Crystal	Space group	Functional	E_vac − E_VBM at the G0W0 level [eV]	EA (G0W0, most stable surface) [eV]
F2O4SnTe(010) surface	Pbcn, No. 60	band alignment in G0W0 (on r2SCAN's bands)	11.09	6.73